Na2SrP4O12 (P4/nbm), electrons in the conduction band
functional: r²SCAN + SOC
S at carrier concentration 1e+18 cm⁻³ and T = 300 K: -406 μV K⁻¹
S at carrier concentration 1e+19 cm⁻³ and T = 300 K: -215 μV K⁻¹
S at carrier concentration 1e+20 cm⁻³ and T = 300 K: -68 μV K⁻¹

SrMoO3 (P-1)
functional: r²SCAN+U and HSE06
εs: 24.8

Ba2As6O11 (P1), hole transport
functional: r²SCAN + SOC
remark: The holes are so heavy that they may hop rather than move in bands, which the calculation assumes
S at carrier concentration 1e+18 cm⁻³ and T = 600 K: 731 μV K⁻¹
S at carrier concentration 1e+19 cm⁻³ and T = 600 K: 533 μV K⁻¹
S at carrier concentration 1e+20 cm⁻³ and T = 600 K: 334 μV K⁻¹
S at carrier concentration 1e+21 cm⁻³ and T = 600 K: 133 μV K⁻¹

GaTaO4 (C2/m), at 600 K
functional: DFT (r2SCAN)
frequency at which the normalised accumulated lattice thermal conductivity reaches 50%: 55 cm^-1
frequency at which the normalised accumulated lattice thermal conductivity reaches 90%: 255 cm^-1

CsHBrCl (Ima2)
functional: r²SCAN+rVV10
remark: without LO-TO splitting
maximum zone-center phonon frequency (no LO-TO splitting): 1277 cm^-1

MgSn4Te5 (R-3m)
functional: r²SCAN+rVV10
average on-site force constant of Mg: 37 N/m
average on-site force constant of Sn: 43 N/m
average on-site force constant of Te: 57 N/m

MgGa2SiAs4 (I-42m), hole transport
functional: HSE06 + SOC
S at carrier concentration 1e+18 cm⁻³ and T = 600 K: 577 μV K⁻¹
S at carrier concentration 1e+19 cm⁻³ and T = 600 K: 382 μV K⁻¹
S at carrier concentration 1e+20 cm⁻³ and T = 600 K: 208 μV K⁻¹
S at carrier concentration 1e+21 cm⁻³ and T = 600 K: 88 μV K⁻¹

Ca3V2O7 (Cm)
functional: r²SCAN+U
remark: has imaginary modes; without LO-TO splitting
maximum zone-center phonon frequency (no LO-TO splitting): 762 cm^-1

cubic Na3PSe4 (I-43m)
functional: DFT (r2SCAN)
remark: signs depend on the cell's orientation
ionic contribution to the clamped EO tensor element r41: 0.06 pm/V

CaBe13 (Fm-3c)
functional: DFT (r2SCAN)
plasma energy ħω_p: 3.1 eV
vF,rms: 0.58 ×10⁶ m/s
D(EF) including both spins: 0.10 per eV per atom
electron–phonon coupling constant λ: 0.19
transport e-ph coupling strength (λtr): 0.20
phonon energy at which the cumulative transport electron-phonon coupling reaches half its total: 60 meV

CdZn4Te5 (P3m1)
functional: r²SCAN+rVV10
remark: without LO-TO splitting
maximum zone-center phonon frequency (no LO-TO splitting): 203 cm^-1

delta′-Ti2N (I41/amd)
functional: DFT (r2SCAN)
one-dimensional r.m.s. amplitude of vibration of titanium atoms at 298 K: 0.065 Å
one-dimensional r.m.s. amplitude of vibration of nitrogen atoms at 298 K: 0.061 Å